beta-silicon nitride in P6_3/m, boron-for-silicon substitution adjacent to a carbon-for-silicon substitution / hybrid DFT (HSE06) / (2-/3-) defect level above the top of the valence band 4.80 eV / (2-/3-) defect level below the bottom of the conduction band 0.98 eV
cupromolybdite (Cu3Mo2O9), (101) surface, top layer 2 O (out of 3 O), then Cu, 2 O (out of 3 O), Mo (out of MoO), O (out of MoO), O (out of 3 O), Mo, O (out of 3 O) and O, from the bulk band edges / DFT (r2SCAN) / ionisation energy 7.18 eV
SrTiN2 in P4/nmm, strontium self-interstitial / hybrid DFT (HSE06) (remark: further charges may be stable) / (2+/+) defect level above the top of the valence band 1.93 eV / (2+/+) defect level below the bottom of the conduction band 0.03 eV / (+/0) defect level above the top of the valence band 1.96 eV / (+/0) defect level below the bottom of the conduction band 0.00 eV
IrMoO6 in P2_1/c, neutral oxygen vacancy, 4e (0.18, 0.21, 0.47), O-rich environment / DFT (r2SCAN) / defect formation energy without geometry optimisation 3.00 eV / change in total magnetization 2.2 Bohr magnetons
zinc-blende aluminum arsenide, bromine interstitial migration, charge state +1 / hybrid DFT (HSE06) / energy barrier for three-dimensional migration 1.28 eV
Ti2Bi(103) slab in I4/mmm, top layer half a plane of Ti, then Ti and Bi / DFT (r2SCAN) / direction-averaged surface stress (tensile positive) 0.6 N/m
ZnIrF6(0001) slab in R-3, top layer half a plane of Zn, then 3 F / DFT (r2SCAN) / shift of the outer Zn atoms toward the vacuum, relative to the slab midplane -1.99 Å
NaMoSbO5 in P21/c, (110) surface, ending in Na over O / DFT (r2SCAN) / shift of the outer Na atoms toward the vacuum, relative to the slab midplane -0.32 Å
ordered MgSe0.75S0.25 in Pmn2_1, fluorine-for-selenium substitution, on the 4b lattice site at 0.25, 0.33, 0.12 / r2SCAN+rVV10 with HSE06 band edges / luminescence band width at 300 K for capture of a hole by the defect with charge 0 0.55 eV
Zn0.5Be0.5SiN2 in Pna2_1, random substitutional alloy / hybrid DFT (HSE06) / calculated band gap 6.02 eV
Hf2TeS6 in C2/m, tellurium vacancy, in the growth limit that most favours this defect / r2SCAN+rVV10 with HSE06 band edges / formation energy for EF in the middle of the band gap 1.83 eV
Al2Te2Se(010) slab in Imm2, top layer AlTe, then Se, from the bulk band edges / r2SCAN+rVV10 / electron affinity χ 3.80 eV
La5CuTi2O7S5 in Pnma, (101) surface, ending in S (out of LaS) over La (out of LaS) and OS / DFT (r2SCAN) / occupied surface-state energy relative to the VBM 0.14 eV / E_CBM − ESS (lowest unoccupied surface state) 0.16 eV / direction-averaged surface stress (tensile positive) 1.3 N/m
Ta6Co16Si7 G phase(100) slab, top layer half a plane of Si, then Ta / DFT (r2SCAN) / workfunction 4.67 eV
zinc-blende InP in F-43m, C on P's site next to a vacancy of In / hybrid DFT (HSE06) (remark: C_P–v_In(0) can rearrange into a lower defect; C_P–v_In can rearrange into a lower defect) / (0/3-) defect level above the top of the valence band 1.13 eV / (0/3-) defect level below the bottom of the conduction band 0.22 eV
Rb2In3 in I4/mmm, (102) surface, ending in RbIn2 over Rb2In2 / DFT (r2SCAN) / surface formation energy 0.28 J m⁻²